DFT results

When a two-dimensional (2D) nanosheet of FeCl$_{3}$ is calculated with HSE06 (remark: not the ground state), the ionization energy is 8.73 eV.
When a two-dimensional (2D) nanosheet of CaH$_{2}$O$_{2}$ is calculated with PBEsol+U, the ionization energy is 4.83 eV.
We ran PBE on a sheet of ZrSSe (on the lattice of SnSSe) (remark: doubtful) and found that its ionization energy is 5.91 eV.
We ran PBE on a two-dimensional (2D) nanosheet of WMo$_{3}$SSe$_{7}$ (-1% biaxial strain in its plane) (remark: doubtful) and found that its ionization energy is 5.35 eV.
When a two-dimensional (2D) nanosheet of As$_{2}$Se$_{3}$ is calculated with r2SCAN+D3(BJ), the ionization energy is 5.20 eV.
We ran SCAN on a sheet of BiSbTe3 and found that its ionization energy is 5.23 eV.
When a two-dimensional (2D) nanosheet of SbAlSeTe$_{2}$ is calculated with HSE06 (remark: doubtful), the ionization energy is 4.71 eV.
We ran HSE06@PBE on a two-dimensional (2D) nanosheet of MoSSe (+3% biaxial strain in its plane) and found that its ionization energy is 5.65 eV.
We ran LDA on a two-dimensional (2D) nanosheet of Sc$_{6}$SSe$_{4}$Te$_{4}$ (remark: doubtful) and found that its ionization energy is 5.72 eV.
We ran r²SCAN on a sheet of InGaTe3 (remark: doubtful) and found that its ionization energy is 5.63 eV.
We ran r²SCAN on a two-dimensional (2D) nanosheet of WTe$_{2}$ and found that its ionization energy is 4.87 eV.
We ran HSE06 on a two-dimensional (2D) nanosheet of SnSSe and found that its ionization energy is 6.63 eV.
We ran PBEsol on a sheet of MoWTe4 and found that its ionization energy is 4.85 eV.
We ran r²SCAN on a two-dimensional (2D) nanosheet of GeSb$_{2}$S$_{4}$ (+0.5% biaxial strain in its plane) (remark: doubtful) and found that its ionization energy is 5.11 eV.
We ran HSE06 on a two-dimensional (2D) nanosheet of Sb$_{2}$OS$_{2}$ (+2.4% uniaxial strain in its plane, at right angles to a shortest lattice vector) and found that its ionization energy is 5.92 eV.
We ran PBE on a two-dimensional (2D) nanosheet of SnSe$_{2}$ and found that its ionization energy is 6.05 eV.
We ran PBEsol on a two-dimensional (2D) nanosheet of ZrS$_{2}$ and found that its ionization energy is 6.37 eV.
We ran LDA on a two-dimensional (2D) nanosheet of Bi$_{4}$S$_{3}$Te$_{3}$ (+2% uniaxial strain in its plane, at right angles to a shortest lattice vector) (remark: doubtful) and found that its ionization energy is 5.55 eV.
When a two-dimensional (2D) nanosheet of BiInS$_{3}$ is calculated with HSE06@PBE, the ionization energy is 7.06 eV.
When a sheet of WSSe (+0.75% biaxial strain in its plane) is calculated with PBE (remark: doubtful), the ionization energy is 5.72 eV.
When a two-dimensional (2D) nanosheet of InSbTe$_{3}$ (on the lattice of BiSbTe3) is calculated with HSE06 (remark: doubtful), the ionization energy is 5.29 eV.
When a two-dimensional (2D) nanosheet of Mg$_{2}$SnBr$_{6}$ (+1.6% biaxial strain in its plane) is calculated with HSE03, the ionization energy is 6.78 eV.
When a two-dimensional (2D) nanosheet of HfPtS$_{2}$Se$_{2}$ (+3.2% biaxial strain in its plane) is calculated with r²SCAN (remark: doubtful), the ionization energy is 6.29 eV.
When a two-dimensional (2D) nanosheet of NiSnO$_{2}$Cl$_{2}$ (+0.75% uniaxial strain along a shortest lattice vector) is calculated with HSEsol (remark: doubtful), the ionization energy is 5.87 eV.
We ran HSE06 on a two-dimensional (2D) nanosheet of TiSn$_{2}$S$_{3}$Se$_{3}$ (+0.5% uniaxial strain along a shortest lattice vector) (remark: doubtful) and found that its ionization energy is 6.62 eV.
We ran LDA on a two-dimensional (2D) nanosheet of SnBi$_{2}$Te$_{4}$ (on the lattice of GeBi2Te4) and found that its ionization energy is 4.99 eV.
When a two-dimensional (2D) nanosheet of Bi$_{2}$Se$_{3}$ is calculated with PBEsol+D3(BJ), the ionization energy is 5.79 eV.
When a two-dimensional (2D) nanosheet of W$_{2}$S$_{3}$Se (-0.5% uniaxial strain in its plane, at right angles to a shortest lattice vector) is calculated with HSE06 (remark: doubtful), the ionization energy is 5.70 eV.
We ran PBE0@PBE on a sheet of Hf3S4Se2 (+0.5% uniaxial strain in its plane, at right angles to a shortest lattice vector) and found that its ionization energy is 6.81 eV.
We ran PBE on a two-dimensional (2D) nanosheet of GaSe and found that its ionization energy is 5.83 eV.
We ran HSE06 on a two-dimensional (2D) nanosheet of GeSSe (remark: doubtful) and found that its ionization energy is 6.39 eV.
We ran PBEsol on a two-dimensional (2D) nanosheet of WRe$_{2}$S$_{3}$Se$_{3}$ (+2% biaxial strain in its plane) (remark: doubtful) and found that its ionization energy is 4.60 eV.